{"formula": "Cl on O's site in amorphous InGaZnO4", "case": "at an O site originally bonded to Zn at 1.97 Å, Ga at 2.01 Å, In at 2.11 Å, In at 2.54 Å", "xc": "DD-PBE0", "remark": "a learned potential made the glass; not checked against measurements; one site in one model", "Fermi level, counted upwards from the conduction band minimum, at which the ion takes two electrons and parts into a neutral O vacancy and a distant ion (charge +1) [eV]": -0.23}